First-principles data

Compound & Symmetry & Case & Theory & Remark & Result \\
\hline
O-covered Mo(110) (2×1, 0.5 ML, threefold hollows) & - & band of the skeletal bend at N bonded to two C and two Mo (mixed with the symmetric Mo-N stretch of N bonded to two C and two Mo; rock of CH3 bonded to N; the higher in wavenumber of 2 such; one mode per cell) at the reacting site after the step SiMe3(NMe2) → SiMe3* + NMe2*, 1.1 nm² cell & r2SCAN+rVV10 & such values missed their lab check in r2SCAN+rVV10; the product may have lower forms & harmonic vibrational frequency 538 1/cm; harmonic wavenumber after deuteration (H → D) 461 1/cm \\
hydroxylated monoclinic HfO2(-111), with 2.3 terminal OH and 2.3 bridging OH per nm², after 4.6 exchanges per nm² of OH for F & - & one impact of a neutral 25 eV Ar atom, incident along the normal, on a line that passes 1.81 Å from O 0.2 Å below the top and 0.91 Å from O 1.0 Å below the top, slab at 0 K, depths below the host's highest atom, negative above it & r2SCAN molecular dynamics & one trajectory, not a mean & kinetic energy (KE) of the bombarding particle after 1.2 fs 25.03 eV; kinetic energy (KE) of the bombarding particle after 7.1 fs 25.06 eV; kinetic energy (KE) of the bombarding particle after 13 fs 24.98 eV; kinetic energy (KE) of the bombarding particle after 18.9 fs 24.16 eV; kinetic energy (KE) of the bombarding particle after 24.9 fs 20.08 eV; kinetic energy (KE) of the bombarding particle after 32.8 fs 6.90 eV \\
reaction Pt(CH2)(CH3)2(Cp)* → Pt(CH3)2(Cp)* + CH2* on Pt(111) & - & - & RPBE//rev-vdW-DF2 & this method puts whole depositions too far uphill; an adsorbate's ring lies on the surface, and has nearly left its metal & surface reaction energy ΔE, each adsorbate in its own cell -0.56 eV \\
NH₂/H-terminated Si(100)-(2×1) (one of each per dimer, all NH₂ on the same side of the dimer row) & - & Al atom (bonded to O and 2 C, and to N of the surface) of intact adsorbed AlMe2(OiPr), coverage 0.85 per nm² & PBEsol ΔSCF on r2SCAN+rVV10 geometries & not checked against measurements & ΔBE(Al 2p3/2) vs. Al bonded to O and 2 C in AlMe2(OiPr) gas -2.70 eV \\
InAlP₂:Se (space group P-4m2) with Se substituting 6.25% of P, [Se_P] = 1.4×10²¹ cm⁻³ & - & ordered alloy, periodic array of neutral dopants, at the undoped r2SCAN lattice, no spin-orbit coupling & LAK on r2SCAN geometries & not checked against measurements & doping-induced valence band edge shift (aligned at the host cores) -0.103 eV; unfolded weight at the valence band edge E_v 97 %; Se-projected weight of the valence-band edge 2.7 %; change in CBM energy due to doping, with the host atom cores as reference -0.079 eV; unfolded spectral weight of the conduction band minimum 92 %; atom-projected weight of Se at the conduction band edge E_C 3.5 % \\
aqueous [Fe(C3H2O4)2(H2O)2]²⁻ & - & octahedral, quintet, ligand bound by 4 carboxyl O; ligand, in any protonation state: malonate & B3LYP-D4/C-PCM with 12 explicit outer waters & - & average bond distance between Fe and the carboxyl O of the ligand 2.120 Å; mean Fe–O(H2O) bond length 2.196 Å; number of H-bonds donated by the solute to the outer waters 4; no. of H-bonds accepted from outer H₂O 9 \\
heavily doped InGaZnO₄ (R3m) in which 1.4×10²¹ scandium atoms per cm³ replace 11.1% of the gallium atoms & - & crystal with Ga and Zn in separate layers, periodic array of neutral dopants, at the undoped r2SCAN lattice, no spin-orbit coupling & DFT-r2SCAN & not checked against measurements & relative conduction band velocity at E_F assuming one electron per dopant (doped over undoped, with the dopant-array band-folding correction) 0.99; conduction-band spectral weight after unfolding, at the energy one electron per impurity atom would reach 97 %; Sc character of the conduction band at the Fermi level corresponding to one electron per dopant 0.8 %; site-projected conduction-band weight (replaced atom, before doping, at the level reached with one electron per dopant) 1.8 % \\
Hf₀.₇₅Zr₀.₂₅O₂:Ba (Pca2₁, 6.25% cation-site substitution, 3.12% of O sites vacant for charge balance) & - & stress-free, one quasi-random Hf23Zr7Ba2O62 cell, uniform polarization reversal with oxygen crossing the cation planes, through Pbcm & DFT (LDA) & the same calculation in r2SCAN+rVV10 missed its lab check; real films switch at far lower fields & ideal coercive field from the steepest point of the switching energy profile, forward 18.1 MV/cm; backward intrinsic coercive field (maximum-slope estimate from the switching path) 18.1 MV/cm \\
InGaZnO₄ & P2/m, no. 10 & vacant In site next to Mg substituting for Zn, with its cations ordered, on the In site with 6 O neighbours at a mean 2.19 Å, net spin 1 μB at charge -2 and 0 μB at charge -3 & DFT-r2SCAN & the same atoms are lower as another defect; the pair isn't bound at some charges; such barriers missed their lab check, and real ones can be far lower & classical electron capture barrier at charge -2 from the configuration coordinate diagram 0.20 eV \\
CHCN(ads) on RuAl(110) with Al/Ru termination & - & - & optB88-vdW//rev-vdW-DF2 & the same calculation in rev-vdW-DF2 missed its lab check & formation energy relative to CH₄(g), NH₃(g) and H₂(g) 3.24 eV \\
the gas-phase protolysis W(OH)3Cl3 + H2O → W(OH)4Cl2 + HCl & - & - & CCSD(T)//ωB97X-D3(BJ) & the same calculation in ωB97M-V missed its lab check on activation energies; a lower saddle may exist; its basis overbinds saddles with such heavy atoms, so the barrier is probably too low & singlet TS enthalpy relative to isolated reactants (T = 298 K) 51.0 kJ mol⁻¹ \\
wurtzite GaN & P63mc & As on N's site next to Fe on Ga's site, charge +2, spin 5/2, about Cs symmetry, nucleus: Fe with 3 N at 1.91 Å and 1 As at 2.32 Å, part of the defect and with the most spin & DFT-HSE06 & transition-metal guests' couplings missed their lab check; a state with opposed spins is lower; not HSE06's ground state; the orbital term is left out, and may be large & principal value of A(⁵⁷Fe) closest to zero -6.70 MHz; ⁵⁷Fe hyperfine coupling constant A_2 (principal values A_1, A_2, A_3 in order of magnitude) -6.75 MHz; ⁵⁷Fe HFC tensor eigenvalue of greatest magnitude -13.6 MHz; core-polarization contribution to the ⁵⁷Fe isotropic hyperfine coupling constant -24.1 MHz \\
layered hexagonal phase of GaN with a dysprosium cation fraction of 4.17%, constrained to stay flat & - & stress-free, one quasi-random Ga46Dy2N48 cell & DFT-PBEsol & not checked against measurements & a lattice parameter 3.339 Å; lattice parameter c 4.717 Å \\
wurtzite AlN & P6₃mc, no. 186 & Zn substituting for Al next to Mg substituting for Al, charge -1, spin 1/2, about Cs symmetry, nucleus: Zn with 4 N at 1.97 to 2.11 Å, part of the defect, 2.11 Å from the atom with the most spin & DFT-HSE06 & - & ⁶⁷Zn electric quadrupole coupling e²qQ/h 39.6 MHz; EFG asymmetry parameter η 0.23; N↑ − N↓ in the atom's Voronoi cell 0.050 electrons; PAW-sphere s spin population of the atom -0.010 electrons; p-orbital spin population in the atom's PAW sphere 0.021 electrons; d-orbital spin population in the atom's PAW sphere 0.042 electrons \\
Ge at the Mo/TaN coincidence phase boundary, (110) plane of Mo against the Ta-terminated (0001) plane of WC-type TaN & - & one solute atom per 1.05 nm², matched at 15:14 surface cells, rotated by 0.4°, TaN strained by 1.4% and -0.7% & RPBE & not checked against measurements; an idealized interface, with no sites tried inside the TaN & energy change on moving the solute from a substitutional site in bulk Mo to the most stable segregation site -0.41 eV \\
reaction ScCl3* + SiCl3* → ScCl2* + SiCl4* on Sc/Si-terminated ScSi(010) (axes c < a < b) & - & - & harmonic transition-state theory on rev-vdW-DF2 & this method missed its lab check on barriers; only an estimate, as no saddle converged; a reactant or product has no intact minimum; further bonds break past the saddle & log₁₀(k_1/s⁻¹), forward step, per site with θ = 1 for each adsorbed reactant, T = 200 °C -29.7; log₁₀(k_1/s⁻¹), forward step, per site with θ = 1 for each adsorbed reactant, T = 300 °C -21.9; log₁₀(k_1/s⁻¹), forward step, per site with θ = 1 for each adsorbed reactant, T = 400 °C -16.5 \\
interstitial Rh in amorphous Al₂SiO₅ & - & charge -1, Fermi level at mid-gap, mean over cells' lowest sites & r2SCAN+rVV10 on r2SCAN geometries & not checked against measurements; a learned potential made the glass & solution energy referenced to bulk Rh 3.50 eV; incorporation energy relative to an isolated Rh atom -2.29 eV \\
a-InGaZnO (In:Ga:Zn = 2:3:1) & - & O atom (neighbours Ga at 1.76 Å (which has 3 O), In at 2.06 Å (6 O), Zn at 2.17 Å (5 O); 3.11 Å from the defect) at an O vacancy (charge +2; the missing O was bonded to 2 In and 2 Ga; nearest metals Ga at 2.4 Å, In at 2.5 Å, Ga at 2.6 Å, In at 2.9 Å and In at 3.6 Å) & HSE06 ΔSCF on r2SCAN geometries & not checked against measurements; a learned potential made the glass; without the cell's charged background, about 0.2 eV higher per unit of positive charge & ΔE_B(O 1s) with respect to the pristine-film O average 0.13 eV \\
rutile SnO₂ & - & Ag substituting for Sn, charge -1, spin 1, about D2h symmetry, nucleus: Sn with 6 O at 2.02 to 2.08 Å, 3.71 Å from the atom with the most spin, mean of 4 alike & DFT-HSE06 & - & N↑ − N↓ in the atom's Voronoi cell 0.001 electrons; PAW-sphere s spin population of the atom -0.001 electrons; d-orbital spin population in the atom's PAW sphere 0.003 electrons; f-orbital spin population in the atom's PAW sphere 0.001 electrons \\
monoclinic ZrO2 & P21/c & C on O's site next to N on O's site, charge +2, spin 1/2, on the O site with 3 Zr at a mean 2.09 Å and the O site with 3 Zr at a mean 2.09 Å, about C1 symmetry, nucleus: O with 3 Zr at 2.08 to 2.18 Å, 2.64 Å from the atom with the most spin & DD-PBE0 on HSE06 geometries & - & ¹⁷O isotropic hyperfine coupling constant -1.18 MHz; axial component of the ¹⁷O hyperfine tensor, (A∥ − A_iso)/2 -2.36 MHz; nuclear quadrupole coupling constant of ¹⁷O 0.74 MHz; N↑ − N↓ in the atom's Voronoi cell 0.018 electrons \\
Si₂Ge≡Ge• centre near the SiO₂/relaxed Si₀.₂₅Ge₀.₇₅(001) interface & - & 1.4 Å into the Si0.25Ge0.75 from interface 1, total charge 0, reaction: Ge• + H2 → Ge-H + H & LC-ωPBE & one path at one site in one model; the same calculation in HSE06 missed its lab check & asymptotic reaction energy (separated reactants to separated products) 1.27 eV \\
parallel bilayer of CdI2-type ZnBr2 on HfSe2 sliding from AbC AbC to AbC BcA stacking & - & sites lettered from the bottom, anions in capitals, strained to a common lattice & optB86b-vdW & not checked against measurements; sensitive to the choice of valence shells & E_b in AbC AbC stacking 19.18 meV/Å^2; ΔE_slide out of AbC AbC stacking 18.69 meV per unit cell; sliding barrier per area out of AbC AbC stacking 1.551 meV/Å^2; energy barrier for sliding out of AbC BcA stacking 7.51 meV per unit cell; ideal interlayer shear strength for sliding from AbC AbC stacking 318 MPa \\
a-InGaZnO (In:Ga:Zn = 3:2:1) & - & O atom (bonded to 3 In at 2.04 to 2.12 Å), defect-free, quenched sample 5 & DFT-r2SCAN & such values missed their lab check; a learned potential made the glass & C_Q(¹⁷O) 4.77 MHz; EFG asymmetry parameter η 0.65 \\
In substituting for As near the interface between HfO₂ and In-terminated InAs(001) & - & 5.0 Å into the InAs from interface 2, the lower cation-terminated (001) face of InAs against HfO2, at a site bonded to 4 In & TASK & one site in one model; one charge is only metastable; includes a wider rearrangement of the stack; its depth differs with its charge; the same calculation in HSE06 missed its lab check & E_t − E_v (+4/+3), InAs -0.08 eV; E_t − E_v (+4/+1), InAs -0.25 eV \\